Simulation summary

DFT-PBE gives a (1 1 0)-oriented surface of PdCo₂ (I4/mmm, tetragonal) (5.6 Å thick film) a mean distance to the nearest neighbour of 2.443 Å, a distance between the film's outermost nuclei of 3.984 Å and a shortest distance between two atoms of 2.325 Å.

DFT-PBEsol predicts that a (112̄0)-oriented surface of wurtzite gallium(III) antimonide (8.6 Å thick film) has a mean distance to the nearest neighbour of 2.623 Å, a distance between the film's outermost nuclei of 6.947 Å and a shortest distance between two atoms of 2.606 Å.

DFT-PBE predicts that a (112̄0)-oriented surface of ordered Ta₀.₅Nb₀.₅N (P6̄m2, hexagonal) (5.9 Å thick film) has a mean distance to the nearest neighbour of 2.114 Å, a distance between the film's outermost nuclei of 4.240 Å and a shortest distance between two atoms of 2.047 Å.

DFT-PBEsol gives a (101̄0)-oriented surface of ReZrSi (P6̄2m, hexagonal) (12.0 Å thick film) a mean distance to the nearest neighbour of 2.561 Å, a distance between the film's outermost nuclei of 10.59 Å and a shortest distance between two atoms of 2.421 Å.

DFT-PBEsol gives the (100) surface of Pt4GeSi (C2/m) (13.3 Å film) a mean distance to the nearest neighbour of 2.426 Å, a distance between the film's outermost nuclei of 11.06 Å and a shortest distance between two atoms of 2.343 Å.

DFT-PBE gives a (1 0 0)-oriented surface of NiTiSi₂ (Pmn2₁, orthorhombic) (3.8 Å thick film) a mean distance to the nearest neighbour of 2.380 Å, a distance between the film's outermost nuclei of 2.289 Å and a shortest distance between two atoms of 2.292 Å.

DFT-PBE gives a (1 0 0)-oriented surface of WHf (Cmmm, orthorhombic) (6.7 Å thick film) a mean distance to the nearest neighbour of 2.721 Å, a distance between the film's outermost nuclei of 5.096 Å and a shortest distance between two atoms of 2.670 Å.

DFT-PBE predicts that a (112̄0)-oriented surface of Pb₃SSe₂ (P3̄m1, trigonal) (8.7 Å thick film) has a mean distance to the nearest neighbour of 2.819 Å, a distance between the film's outermost nuclei of 6.513 Å and a shortest distance between two atoms of 2.752 Å.

DFT-PBE predicts that a (0 0 1)-oriented surface of FeNi (P2/m, monoclinic) (14.4 Å thick film) has a mean distance to the nearest neighbour of 2.485 Å, a distance between the film's outermost nuclei of 12.26 Å and a shortest distance between two atoms of 2.478 Å.

DFT-PBEsol gives the (010) surface of Ca2Si2As3Br3 (Cm) (4.1 Å film) a mean distance to the nearest neighbour of 2.440 Å, a distance between the film's outermost nuclei of 3.401 Å and a shortest distance between two atoms of 2.196 Å.

DFT-PBEsol gives a (112̄0)-oriented surface of Al₂InP₂As (P3m1, trigonal) (6.0 Å thick film) a mean distance to the nearest neighbour of 2.387 Å, a distance between the film's outermost nuclei of 4.646 Å and a shortest distance between two atoms of 2.319 Å.

DFT-PBE predicts that a (0 1 0)-oriented surface of ordered W₀.₅Mo₁.₅N (Imm2, orthorhombic) (4.2 Å thick film) has a mean distance to the nearest neighbour of 2.102 Å, a distance between the film's outermost nuclei of 2.532 Å and a shortest distance between two atoms of 2.088 Å.